Simulation summary

| Crystal | System | Functional | Nearest surface Al distance from adsorbate H [Å] |
|---|---|---|---|
| additional H atom adsorbed on the Al-terminated (100) surface of RuAl carrying 20.5 preadsorbed H per nm² | A = 1.07 nm² | rev-vdW-DF2 | 1.58 |